{"compound": "ThTi₆N₂", "space_group": "P4̄2₁m", "method": "r²SCAN", "magnetization M [μB/atom]": 0.00}
{"compound": "RuTaO₅", "space_group": "Cc", "method": "r²SCAN+rVV10", "magnetization M [μB/atom]": 0.00}
{"compound": "CrTa₁₁N₁₂", "space_group": "P6̄2m", "method": "r²SCAN", "magnetization M [μB/atom]": 0.00}
{"compound": "Y₂ZrGeSe₆", "space_group": "C2/m", "method": "r²SCAN+rVV10", "magnetization M [μB/atom]": 0.00}
{"compound": "Na2MgSc2Te5", "space_group": "P3m1", "method": "r²SCAN", "magnetization M [μB/atom]": 0.00}
{"compound": "Cu₂As", "space_group": "Fm3̄m", "method": "r²SCAN+rVV10", "magnetization M [μB/atom]": 0.00}
{"compound": "SrAgNbO4", "space_group": "P3", "method": "r²SCAN", "magnetization M [μB/atom]": 0.00}
{"compound": "CaV2O5", "space_group": "Pmmn", "method": "r²SCAN+U", "magnetization M [μB/atom]": 0.00}
{"compound": "ordered Cr₂Se₀.₅S₂.₅", "space_group": "C2", "method": "r²SCAN+rVV10", "remark": "the magnetic order is undecided", "magnetization M [μB/atom]": 0.60}
{"compound": "Mg2VO4", "space_group": "Cm", "method": "r²SCAN", "remark": "the magnetic order is undecided", "magnetization M [μB/atom]": 0.14}
{"compound": "K2NiF4-type Ca₂GeO₄", "method": "r²SCAN", "magnetization M [μB/atom]": 0.00}
{"compound": "Sr₃RuO₅", "space_group": "Pnnm", "method": "r²SCAN", "remark": "the magnetic order is undecided", "magnetization M [μB/atom]": 0.22}
{"compound": "FeTiB₂O₆", "space_group": "C2/c", "method": "r²SCAN+U", "magnetization M [μB/atom]": 0.00}
{"compound": "FeIr₃Al₂", "space_group": "P3̄m1", "method": "r²SCAN", "magnetization M [μB/atom]": 0.74}
{"compound": "PtV₂Te₃", "space_group": "P2₁/m", "method": "r²SCAN+rVV10", "magnetization M [μB/atom]": 0.00}
{"compound": "Gd₃RuO₆", "space_group": "P2₁/c", "method": "r²SCAN", "remark": "the magnetic order is undecided", "magnetization M [μB/atom]": 0.80}
{"compound": "GeNbO", "space_group": "I4/mmm", "method": "r²SCAN", "magnetization M [μB/atom]": 0.00}
{"compound": "ScPtAs", "space_group": "F4̄3m", "method": "r²SCAN+rVV10", "magnetization M [μB/atom]": 0.00}
{"compound": "FeInO₃", "space_group": "R3m", "method": "r²SCAN", "magnetization M [μB/atom]": 0.00}
{"compound": "orthorhombic SnSe", "space_group": "Pnma", "method": "r²SCAN", "magnetization M [μB/atom]": 0.00}
{"compound": "ScZn₂Ge₃", "space_group": "R3̄m", "method": "r²SCAN", "magnetization M [μB/atom]": 0.00}
{"compound": "SrAg2SnO4", "space_group": "Pc", "method": "r²SCAN", "magnetization M [μB/atom]": 0.00}
{"compound": "Nb3MnC", "space_group": "Cm", "method": "r²SCAN", "magnetization M [μB/atom]": 0.68}
{"compound": "CsNa₅Te₃", "space_group": "P4₂/mnm", "method": "HSEsol", "magnetization M [μB/atom]": 0.00}
{"compound": "YBiHfO5", "space_group": "Pna21", "method": "r²SCAN+rVV10", "magnetization M [μB/atom]": 0.00}
{"compound": "Ba₃RuO₅", "space_group": "Pnnm", "method": "r²SCAN", "remark": "the magnetic order is undecided", "magnetization M [μB/atom]": 0.00}
{"compound": "GeMo₂Te₅", "space_group": "R3m", "method": "optB86b-vdW", "magnetization M [μB/atom]": 0.00}
{"compound": "CaGe2Br6", "space_group": "P-31m", "method": "r²SCAN", "magnetization M [μB/atom]": 0.00}
{"compound": "Bi₂O₃", "space_group": "C2/c", "method": "r²SCAN", "magnetization M [μB/atom]": 0.00}
{"compound": "LiMnSiO₄", "space_group": "Pc", "method": "HSE", "magnetization M [μB/atom]": 0.57}
{"compound": "Fe₅N", "space_group": "Pbam", "method": "r²SCAN", "magnetization M [μB/atom]": 2.26}
{"compound": "BaCu₃NbO₅", "space_group": "P1̄", "method": "HSE", "magnetization M [μB/atom]": 0.00}